| Crystal | Symmetry | Method | Result | observed |
|---|---|---|---|---|
| Cu2Ga2S3Se | R3m | HSE06+D3(BJ) | calculated band gap 0.0 eV | CuGaS1.5Se0.5 (alloy, I-42d): optical gap = 2.14 eV (absorption) |
| TiNbC₂ | P-6m2, no. 187 | MACE-MPA-0 (machine-learned potential) | elastic constant C44 130.2 GPa; Poisson's ratio (Hill average) 0.317; longitudinal speed of sound in a polycrystal 8.050 km/s; transverse speed of sound in a polycrystal 4.163 km/s; elastic Debye temperature 592.8 K | - |